r2SCAN run on Co2B [Pnma] finished: formation energy from the elements = -0.11 eV per atom
OFR2 run on Ca3BiO6 [R-3] finished: formation energy from the elements = -2.10 eV per atom
r2SCAN run on CrV3P4 [Pm] finished: formation energy from the elements = -0.76 eV per atom
PBEsol run on Fe6Sc2N [P4/mmm] finished: formation energy from the elements = -0.20 eV per atom
MACE-MPA-0 (machine-learned potential) run on Pb3Se4 [Pbam] finished: formation energy from the elements = -0.34 eV per atom
PBEsol run on Cr2Pt3Cu [P4/mmm] finished: formation energy from the elements = -0.19 eV per atom
MACE-MPA-0 (machine-learned potential) run on Cr4GeC2As [P-6m2] finished: formation energy from the elements = -0.10 eV per atom
LDA run on CaMgPH [P63mc] finished: formation energy from the elements = -0.88 eV per atom
PBEsol run on cubic perovskite BaSiO3 (remark: doubtful: two programs disagree under PBEsol) finished: formation energy from the elements = -2.71 eV per atom [experimental value: BaSiO3 (P212121): formation enthalpy = -1597 kJ/mol, or -3.31 eV/atom (298 K)]
PBEsol run on Pb2ZnReO6 [I4/m] finished: formation energy from the elements = -1.40 eV per atom
PET-OMat-S (machine-learned potential) run on TiZrCN [P4mm] finished: formation energy from the elements = -1.32 eV per atom
PBEsol run on Ti3Rh5Al4 [Pmm2] finished: formation energy from the elements = -0.77 eV per atom
r2SCAN run on Mg2Hg2S3Se [Cmm2] finished: formation energy from the elements = -0.93 eV per atom
rSCAN run on TlVBr6 [F-43m] finished: formation energy from the elements = -0.93 eV per atom
HSE06 run on Ni3Ag [Pmm2] (remark: doubtful) finished: formation energy from the elements = 0.12 eV per atom
PBEsol run on Au6CdBi [Pmm2] finished: formation energy from the elements = -0.05 eV per atom
PBEsol run on K2ZnS2 [Ibam] finished: formation energy from the elements = -1.10 eV per atom
RPA@r2SCAN run on Ti3FeRh2 [P4/mmm] finished: formation energy from the elements = -0.62 eV per atom
HSE06 run on Au4Sn [I4/m] finished: formation energy from the elements = -0.03 eV per atom
LDA run on InAl3P2As2 [R3m] (remark: doubtful: it includes the strain energy of another functional's geometry) finished: formation energy from the elements = -0.43 eV per atom
r2SCAN run on TiPt2Al [Fm-3m] finished: formation energy from the elements = -1.00 eV per atom
r2SCAN run on MnAu2Ga [Pmmm] finished: formation energy from the elements = -0.22 eV per atom
MACE-MPA-0 (machine-learned potential) run on MgCdZn2O4 [R3m] finished: formation energy from the elements = -1.72 eV per atom
PBEsol run on Cr3Te2Se2 [C2/m] finished: formation energy from the elements = -0.19 eV per atom
RPA@r2SCAN run on Hf4Mo [C2/m] finished: formation energy from the elements = 0.05 eV per atom
SG4 run on Zr4SnSe6Te4 [P3m1] (remark: doubtful: it includes the strain energy of another functional's geometry) finished: formation energy from the elements = -0.96 eV per atom
r2SCAN run on CoCrSb [Pnma] (remark: doubtful) finished: formation energy from the elements = 0.19 eV per atom
OFR2 run on Zn3MgO [Pm-3m] finished: formation energy from the elements = -0.08 eV per atom
LDA run on HfSnS2Te2 [P-3m1] (remark: doubtful: it includes the strain energy of another functional's geometry) finished: formation energy from the elements = -0.64 eV per atom
LDA run on SnGeSTe [Pm] (remark: doubtful: it includes the strain energy of another functional's geometry) finished: formation energy from the elements = -0.25 eV per atom
r2SCAN run on Hf4C3S [Cmmm] finished: formation energy from the elements = -1.24 eV per atom
LDA run on W2Nb2C3 [C2/m] (remark: doubtful: it includes the strain energy of another functional's geometry) finished: formation energy from the elements = -0.31 eV per atom